zircon-type hafnium orthosilicate, uniaxially strained by +1.2% along [100] by PBEsol (remark: doubtful) -> effective mass of electrons 2.99 m0